Simulation summary

We ran ωB97X-D3(BJ) on the gas-phase ligand exchange SiBr4 + SiH2I2 → SiBr3I + SiH2BrI and found that its bond length r(Si–Br) (reactant 1, reacting bond) is 2.18 angstrom, its MBO(Si–Br) for the reacting bond in the first reactant is 1.26, its first reactant's Hirshfeld charge on silicon is 0.25 e, its internuclear distance of the reacting Si–I bond in the second reactant is 2.41 angstrom, its Mayer bond order of the reacting Si-I bond in the second reactant is 1.18 and its net atomic charge of Si in the second reactant from Hirshfeld analysis is 0.24 e.